First-principles data

Within r2SCAN with semicore states, an O atom (bonded to 1 In and 2 Ga at 1.82 to 2.09 Å) in amorphous InGaO_x (In/Ga = 1/1) (defect-free, melt-quenched sample 4) (remark: such values missed their lab check; a learned potential made the glass) is found to have a quadrupole coupling C_Q of ¹⁷O of 5.30 MHz.
Within r2SCAN with semicore states, an O atom (bonded to 2 In and 2 Zn at 1.95 to 2.32 Å) in amorphous InZnO_x (In/Zn = 2/1) (defect-free, melt-quenched sample 1) (remark: such values missed their lab check; a learned potential made the glass; the sign means little, as η is near 1) is found to have a quadrupole coupling C_Q of ¹⁷O of 1.72 MHz.
An O atom (bonded to 2 In and 2 Ga at 1.92 to 2.29 Å) in amorphous In-Ga-Zn oxide (In:Ga:Zn = 2:1:1) (defect-free, quenched sample 7) was studied in HSE06 on r2SCAN geometries (remark: such values missed their lab check; a learned potential made the glass), where its quadrupole coupling C_Q of ¹⁷O equals 2.12 MHz.
An O atom (bonded to 1 In, 2 Ga and 1 Zn; 3.96 Å from the defect) at interstitial H (charge -1; as a hydroxyl; nearest metals In at 2.5 Å, Ga at 2.6 Å, In at 2.8 Å, In at 2.8 Å and Zn at 2.9 Å) in low-density amorphous InGaZnO4 (5.53 g/cm³) was studied in LAK on r2SCAN geometries (remark: such values missed their lab check; a learned potential made the glass; it may ionize in a larger cell; metals trap two of the electrons, and in HSE06 such forms are almost never as stable as charge +1), where its quadrupole coupling C_Q of ¹⁷O equals 1.47 MHz.
Within LAK on r2SCAN geometries, an O atom (bonded to 2 In and 2 Ga; 3.55 Å from the defect) at an O vacancy (charge +2; the missing O was bonded to 1 In, 1 Ga and 2 Zn; nearest metals Zn at 2.6 Å, Zn at 2.9 Å, Ga at 3.1 Å, In at 3.1 Å and In at 3.4 Å) in amorphous In-Ga-Zn-O (In:Ga:Zn = 3:1:2) (remark: such values missed their lab check; a learned potential made the glass; includes a lasting rearrangement of the glass) is found to have a quadrupole coupling C_Q of ¹⁷O of 3.25 MHz.
Within HSE06 on r2SCAN geometries, an O atom (neighbours Ga at 1.92 Å (which has 4 O), Ga at 1.99 Å (4 O), In at 2.10 Å (5 O), Zn at 2.32 Å (4 O); 3.8 Å from the defect) at an O vacancy (charge +2; the missing O was bonded to 2 Ga and 1 Zn; nearest metals Zn at 1.9 Å, Ga at 2.2 Å, Zn at 2.5 Å, Zn at 2.6 Å and Ga at 2.9 Å) in amorphous In-Ga-Zn-O (In:Ga:Zn = 1:1:2) (remark: such values missed their lab check; a learned potential made the glass; includes a lasting rearrangement of the glass) is found to have a quadrupole coupling C_Q of ¹⁷O of 2.98 MHz and a field-gradient asymmetry η of 0.41.
An O atom (bonded to 1 In, 1 Ga and 2 Zn at 2.01 to 2.26 Å) in amorphous In-Ga-Zn oxide (In:Ga:Zn = 1:3:6) (defect-free, quenched sample 2) was studied in r²SCAN (remark: such values missed their lab check; a learned potential made the glass), where its quadrupole coupling C_Q of ¹⁷O equals 2.43 MHz and its field-gradient asymmetry η equals 0.71.
Within HSE06 on r2SCAN geometries, an O atom (bonded to 3 In and 1 Ga; 2.79 Å from the defect) at an O vacancy holding one H (charge +1; as H on metal; the missing O was bonded to 4 In; nearest metals In at 2.0 Å, In at 2.3 Å, In at 2.6 Å, In at 2.6 Å and In at 3.5 Å) in amorphous In-Ga-Zn-O (In:Ga:Zn = 4:1:1) (remark: such values missed their lab check; a learned potential made the glass) is found to have a quadrupole coupling C_Q of ¹⁷O of 4.24 MHz.
An O atom (bonded to 2 Ga and 1 Zn; to 2 Ga and 2 Zn without the defect; 2.59 Å from the defect) at an O vacancy holding two H (charge 0; as two H on metals; the missing O was bonded to 2 Ga and 1 Zn; nearest metals Ga at 1.8 Å, Zn at 1.9 Å, Ga at 2.2 Å, Zn at 3.2 Å and Ga at 3.2 Å) in amorphous GaZnO_x (Ga/Zn = 1/1) was studied in LAK on r2SCAN geometries (remark: such values missed their lab check; a learned potential made the glass), where its quadrupole coupling C_Q of ¹⁷O equals 4.35 MHz.
Within LAK on r2SCAN geometries, an O atom (bonded to 1 In and 2 Ga at 1.86 to 2.15 Å) in amorphous InGaO_x (In/Ga = 1/5) (defect-free, melt-quenched sample 1) (remark: such values missed their lab check; a learned potential made the glass) is found to have a quadrupole coupling C_Q of ¹⁷O of 6.38 MHz.
Within LAK on r2SCAN geometries, an O atom (bonded to 1 In, 1 Ga and 1 Zn; 3.70 Å from the defect) at interstitial H (charge -1; as a hydroxyl; nearest metals Ga at 2.5 Å, Ga at 2.6 Å, Ga at 2.6 Å, In at 2.7 Å and Ga at 3.4 Å) in amorphous In-Ga-Zn-O (In:Ga:Zn = 1:2:1) (remark: such values missed their lab check; a learned potential made the glass; metals trap two of the electrons, and in HSE06 such forms are almost never as stable as charge +1; includes a lasting rearrangement of the glass) is found to have a quadrupole coupling C_Q of ¹⁷O of 6.06 MHz.
An O atom (bonded to 2 In and 2 Zn; 3.19 Å from the defect) at an O vacancy (charge +2; the missing O was bonded to 2 In and 1 Ga; nearest metals In at 2.3 Å, In at 2.3 Å, Ga at 2.4 Å, Zn at 2.6 Å and Zn at 3.4 Å) in amorphous In-Ga-Zn-O (In:Ga:Zn = 4:2:3) was studied in HSE06 on r2SCAN geometries (remark: such values missed their lab check; a learned potential made the glass), where its quadrupole coupling C_Q of ¹⁷O equals -2.21 MHz.
Within r2SCAN with semicore states, an O atom (bonded to 4 In at 2.14 to 2.20 Å) in amorphous In-Ga-Zn-O (In:Ga:Zn = 3:1:1) (defect-free, melt-quenched sample 1) (remark: such values missed their lab check; a learned potential made the glass) is found to have a quadrupole coupling C_Q of ¹⁷O of -2.40 MHz.
An O atom (bonded to 2 In and 1 Ga; 2.83 Å from the defect) (the higher in coupling of 2 such) at an O vacancy (charge 0; the missing O was bonded to 3 In and 1 Ga; nearest metals In at 1.7 Å, In at 2.0 Å, Ga at 2.2 Å, In at 2.7 Å and Ga at 3.3 Å) in amorphous InGaO_x (In/Ga = 2/1) was studied in HSE06 on r2SCAN geometries (remark: such values missed their lab check; a learned potential made the glass; includes a lasting rearrangement of the glass), where its quadrupole coupling C_Q of ¹⁷O equals 5.59 MHz.
Within LAK on r2SCAN geometries, an O atom (bonded to 2 In and 1 Ga; to 3 In and 1 Ga without the defect; 3.66 Å from the defect) at interstitial H (charge +1; as a hydroxyl; nearest metals In at 2.3 Å, Ga at 2.6 Å, In at 2.6 Å, In at 2.7 Å and Ga at 2.9 Å) in amorphous In-Ga-Zn-O (In:Ga:Zn = 2:2:1) (remark: such values missed their lab check; a learned potential made the glass) is found to have a quadrupole coupling C_Q of ¹⁷O of 3.36 MHz.
Within r²SCAN, an O atom (bonded to 3 Ga; 2.38 Å from the defect) at interstitial H (charge -1; as a hydroxyl; nearest metals Ga at 2.4 Å, Ga at 2.4 Å, Ga at 2.8 Å, Ga at 3.0 Å and Ga at 3.3 Å) in am-Ga2O3 (remark: such values missed their lab check; a learned potential made the glass; metals trap two of the electrons, and in HSE06 such forms are almost never as stable as charge +1; includes a lasting rearrangement of the glass) is found to have a quadrupole coupling C_Q of ¹⁷O of 5.51 MHz and a field-gradient asymmetry η of 0.32.